With PW91, we obtain for a (010) slab of TiIrO$_4$ (P2$_1$/c) (9.2 Å thick layer) (remark: doubtful: it includes the strain energy of another functional's geometry) a specific surface energy of 1.4 J/m². Calculations on the (110) surface of AlSb (F-43m) (8.7 Å film) with PBEsol+D3 yield a specific surface energy of 0.8 J/m². With r2SCAN, we obtain for a (11$\bar{2}$0) slab of zirconium sulfocarbide MAX phase (8.5 Å thick layer) (remark: doubtful: it includes the strain energy of another functional's geometry) a specific surface energy of 2.4 J/m². Calculations on a (010) slab of calcium orthoplumbate (Pbam) (14.6 Å thick layer) with MS2 (remark: doubtful: it includes the strain energy of another functional's geometry) yield a specific surface energy of 1.1 J/m².